Calculated properties

r2SCAN gives cubic Lu2CdO4 (No. 227) a density ρ of 8.54 g/cm^3, an energy relative to competing phases of 52 meV/atom and a cohesive energy of the solid of 6.08 eV/atom.
r²SCAN+U predicts that triclinic YbVO3 (No. 2) has a density ρ of 8.25 g/cm^3, an energy relative to competing phases of -45 meV/atom and a N(EF) of 0.62 per eV per atom.